With TASK, we obtain for Mg4GeSe5 (I4/m) (+1.5% biaxial strain in the (001) plane, other dimensions held) a calculated smallest direct gap of 1.752 eV.
With DFT-HSE06, we obtain for Ti₃InB₄ (Pmmm) a heat of formation of -0.83 eV atom⁻¹.
With PBEsol+DMFT, we obtain for Ni₆In₂C (Fm3̄m) a largest lasting magnetic moment of any d shell in the paramagnetic regime of 0.045 μ_B, a maximum equal-time d-shell moment of 1.012 μ_B and a quasiparticle mass enhancement of 1.341.
Measurements on NbNi2Al (Heusler, Fm-3m) find a Debye temperature of 280 K. Calculations on NbNi₂Al (P6₃/mmc) with SevenNet-0 (machine-learned potential) yield a C44 of 23.99 GPa, an isotropic Poisson ratio (VRH) of 0.407, a v_L (polycrystal) of 5.697 km s⁻¹, a polycrystalline shear wave velocity of 2.256 km s⁻¹ and a Debye characteristic temperature from elastic data of 317.2 K.